DFT results

- Bi2S3Sb2Se3, neutral sulfur antisite on the bismuth site (3-fold site) in a sheet, 30-atom simulation cell: PBEsol+D3(BJ) (remark: doubtful) electron affinity 4.95 eV
- Cr2KLi2NaSe8Ti2 (space group C2/m): PBEsol formation energy from the elements -0.96 eV per atom
- As2GaIn2Sb (space group Pmm2), silicon atom occupying a gallium lattice site (next to 4 As), 1-in-4 replacement: PBEsol (remark: doubtful) substitution energy 1.03 eV
- Ge2La3PdSn3 (space group P31m), neutral tin monovacancy, 27-atom simulation cell: r2SCAN+D3(BJ)-ATM density of states N(E) averaged over approximately EF ± 0.4 eV 0.502 states/eV per atom
- Al2Ca3O6 (space group I4/mmm), (101) surface, 10.8 Å thick layer: LDA (remark: doubtful: it includes the strain energy of another functional's geometry) specific surface energy 1.17 J m-2
- Mo12Pb3Rh (space group Fm-3): MACE-MPA-0 (machine-learned potential) G_VRH 77.74 GPa, E_VRH 210.6 GPa, Γ-point frequency of the computational cell's topmost phonon branch 213.9 cm⁻¹, mixing energy relative to Mo3Rh and Mo3Pb in the Pm-3n structure -19.68 meV per atom, VRH Poisson's ratio 0.354, polycrystalline longitudinal sound velocity 5.444 km/s
- Fe3NiPt2 (space group C2/m), (010) surface, 7.9 Å thick layer: PBEsol net spin moment 1.71 μB per atom
- As2SSc3 (space group Immm): mBEEF (remark: doubtful: it includes the strain energy of another functional's geometry) formation energy from the elements -1.70 eV per atom
- MnFe3Ni (space group I4mm): PBEsol elastic modulus C44 139.2 GPa, max. atomic spin moment ms 2.551 μB
- BaSnS3 (space group Pnma), (010) surface, 7.9 Å film: N12 E_vac − E_VBM 5.26 eV
- Co2Ga4RuY (space group R-3m), (10-10) surface, 4.7 Å thick layer: LDA theoretical band gap 0.00 eV
- SiV7 (space group I4/mmm), (100) surface, 10.5 Å thick layer: HSE06 (remark: doubtful: it includes the strain energy of another functional's geometry) specific surface energy 2.71 J m-2
- Au2La3Mg3Pd (space group P31m), neutral gold monovacancy, 54-atom simulation cell: r2SCAN density of states N(E) averaged over approximately EF ± 0.4 eV 0.819 states/eV per atom
- As2Cu2U (space group P-3m1), (11-20) surface, 8.0 Å thick layer: rVV10 WF 4.07 eV
- Ag6AlGaMg8 (space group I4/mmm): HSE06 formation energy from the elements -0.18 eV per atom
- Mg3Sc3Y (space group P63/m), (0001) surface, 7.8 Å thick layer: r2SCAN+D3(BJ)-ATM specific surface energy 1.19 J m-2